According to r2SCAN meta-GGA, a Li<sub>Ga</sub> center (site 2 of 3) in Ca<sub>2</sub>Zn<sub>3</sub>Ga<sub>4</sub>Si in C222 (1 in 12) has a substitution energy E<sub>sub</sub> of 0.22 eV.

At the MACE-MPA-0 (machine-learned potential) level, a Ta<sub>Pd</sub> center in B2 PdCu in Pm-3m (1 in 16) shows a substitution energy E<sub>sub</sub> of -0.06 eV.

At the HSE06 hybrid DFT level, a Mg<sub>Ag</sub> center (5-fold site) in triclinic Ag<sub>2</sub>Mo<sub>2</sub>O<sub>7</sub> (1 in 8) shows a substitution energy E<sub>sub</sub> of -3.53 eV.

According to PET-MAD-S 1.6 (machine-learned potential), a Ga<sub>As</sub> center in Sc<sub>10</sub>Sb<sub>3</sub>As<sub>3</sub> in P-62m (1 in 6) has a substitution energy E<sub>sub</sub> of 1.14 eV.